Task: estimate the r²SCAN result for a (010)-oriented TiHfO4 surface in C2/c.
Answer: ΔE_ads(H2O) at a metal/metalloid cation site -0.91 eV, ΔE_ads(NH3) at a metal/metalloid cation site -1.03 eV and E_ads(H2O) − E_ads(NH3) on a metal or metalloid ion 0.12 eV

Q: What does RPBE give for a (0001)-oriented SnPtNi surface in P6_3/mmc?
A: The energy of sulfur adsorption with the revised Perdew–Burke–Ernzerhof (RPBE) functional is -0.20 eV.